According to DFT-r2SCAN, CCaTi (No. 147) has a formation energy from the elements of -0.5 eV atom⁻¹. According to r2SCAN+U, B7Cu3O13 (No. 219) has a formation energy from the elements of -2.2 eV atom⁻¹. At the DFT-r2SCAN level, CTaTi (No. 156) shows a formation energy from the elements of -0.7 eV atom⁻¹. At the r2SCANh level, Ti2ON2 (Ibca) shows a formation energy from the elements of -2.2 eV atom⁻¹. According to DFT-r2SCAN, Ti3Fe4Ge (P4/mmm) has a formation energy from the elements of -0.2 eV atom⁻¹. At the DFT-HSE06 level, Mg2VO3 (Fddd) shows a formation energy from the elements of -2.7 eV atom⁻¹. According to DFT-r2SCAN, B4Mn2W (No. 71) has a formation energy from the elements of -0.4 eV atom⁻¹. According to DFT-r2SCAN, CCoCr3GeNi (No. 216) has a formation energy from the elements of -0.1 eV atom⁻¹. According to DFT-r2SCAN, O6SiTi2 (No. 2) has a formation energy from the elements of -3.1 eV atom⁻¹. At the r2SCAN+rVV10 level, SbS2F6 (P21/c) shows a formation energy from the elements of -1.9 eV atom⁻¹. According to DFT-r2SCAN, Fe4VZr (No. 216) has a formation energy from the elements of -0.1 eV atom⁻¹. At the DFT-r2SCAN level, Al2C3Nb5 (No. 166) shows a formation energy from the elements of -0.6 eV atom⁻¹. At the DFT-r2SCAN level, Al2RuSi (No. 14) shows a formation energy from the elements of -0.4 eV atom⁻¹. According to DFT-r2SCAN, CuSnTi2 (No. 140) has a formation energy from the elements of -0.3 eV atom⁻¹. According to DFT-r2SCAN, C8Co2CuTi8 (No. 129) has a formation energy from the elements of -0.8 eV atom⁻¹. At the r2SCAN+rVV10 level, WCu3As4 (Cm) shows a formation energy from the elements of 0.0 eV atom⁻¹. At the r2SCAN+rVV10 level, MoSe (No. 11) shows a formation energy from the elements of -0.5 eV atom⁻¹. In experiments on Mo6Se6 (phase not stated), the formation enthalpy is -478.4 kJ/mol (298 K, fluorine combustion calorimetry). At the DFT-PBEsol level, AlTiV2 (No. 139) shows a formation energy from the elements of -0.1 eV atom⁻¹. At the DFT-r2SCAN level, SrCu2F6 (C2/c) shows a formation energy from the elements of -2.6 eV atom⁻¹. At the r2SCAN+rVV10 level, BiCuInSe4 (No. 160) shows a formation energy from the elements of -0.4 eV atom⁻¹. At the DFT-r2SCAN level, ScMn3Si (P4/nmm) shows a formation energy from the elements of -0.4 eV atom⁻¹. According to r2SCAN+U, LuFe2CrO6 (R3) has a formation energy from the elements of -2.4 eV atom⁻¹. According to r2SCAN+rVV10, F4GaH (No. 14) has a formation energy from the elements of -2.5 eV atom⁻¹. At the DFT-HSE06 level, silicon pyrophosphate (No. 176) shows a formation energy from the elements of -2.4 eV atom⁻¹.